Simulation summary

With r2SCAN+rVV10, we obtain for orthorhombic SnMn2CsAs3 in Pmm2, no. 25 a volume of 26.8 Å³ per atom.
Calculations on BiCuI4 in Imma with DFT-HSE06 yield a theoretical band gap of 2.50 eV.
Calculations on orthorhombic AgCaBa in Pnma, no. 62 with DFT-r2SCAN yield a volume of 37.2 Å³ per atom.
Calculations on orthorhombic Ru2Lu7Te2 in Imm2, no. 44 with DFT-PBE yield a volume of 25.1 Å³ per atom.
Calculations on cubic Hg3Li2 in I213, no. 199 with DFT-r2SCAN yield a magnetic moment of 0.00 μB per atom.
With r2SCAN+rVV10, we obtain for trigonal Ru2NaCsO6 in P-31m, no. 162 a density of 4.60 g/cm³, an energy above competing phases of 20 meV/atom and a cohesive energy of 4.66 eV/atom.
With DFT-PBE, we obtain for tetragonal Ru2SrGe2 in I4/mmm, no. 139 a theoretical band gap of 0.00 eV.
Calculations on Ca3In2Te4 in P-3m1 with DD-RSH-CAM with spin-orbit coupling yield a theoretical excess of the least direct gap over the band gap by DD-RSH-CAM of 0.46 eV.
With r2SCAN+rVV10, we obtain for hexagonal ScNiLiS3 in P6322, no. 182 a magnetic moment of 0.00 μB per atom.
Calculations on monoclinic InBiCs2F6 in C2/m, no. 12 with DFT-r2SCAN yield a volume of 24.1 Å³ per atom.
Calculations on monoclinic ferroelectric Sn2P2S6 with DD-r2SCANH with spin-orbit coupling yield an excess of the least direct gap over the band gap by DD-r2SCANH of 0.16 eV.
With DFT-PBEsol, we obtain for trigonal Pt3BiSe5 in P31c, no. 159 a share of Se p in the states at the Fermi level of 62 %.
Calculations on hexagonal Zr2As in P63/mmc, no. 194 with DFT-r2SCAN yield a volume of 22.3 Å³ per atom.
With r2SCAN+U, we obtain for NaV4O5 in P1 a magnetic moment of 0.00 μB per atom.
With r2SCAN+rVV10, we obtain for cubic Y2C in Fd-3m, no. 227 a formation energy of -0.41 eV per atom.
Calculations on monoclinic MnCoK2S4 in P2/m, no. 10 with DFT-r2SCAN yield a volume of 19.8 Å³ per atom.
Calculations on TiNiH in P4/mmm with DFT-r2SCAN yield a density of 6.23 g/cm³, an energy above competing phases of 129 meV/atom, a cohesive energy of 4.26 eV/atom and a states at Fermi level of 0.46 per eV per atom.
Calculations on rhombohedral TlK2I in R-3m, no. 166 with DFT-HSE06 yield a volume of 45.0 Å³ per atom.
Calculations on monoclinic AlKAs2S5 in C2, no. 5 with r2SCAN+rVV10 yield a volume of 26.4 Å³ per atom.
Calculations on cubic AlRuFeTa in F-43m, no. 216 with DFT-HSE06 yield a theoretical least direct gap of 1.36 eV.
Calculations on orthorhombic Ni2RbP in Pmmn, no. 59 with DFT-PBE yield a magnetic moment of 0.00 μB per atom.
Calculations on monoclinic TiFeO3 in Cc, no. 9 with PBEsol+DMFT at 600 K yield a magnetic ions' share of the states at the poorer edge of that gap of 8 %.
With DFT-PBE, we obtain for monoclinic USb2O6 in C2/m, no. 12 a theoretical least direct gap of 1.44 eV.
Calculations on NaReO4 in P6222 with DFT-PBE yield a formation energy of -1.85 eV per atom. Experimentally, NaReO4 (I41/a) has a formation enthalpy of -1057.1 kJ/mol (298 K).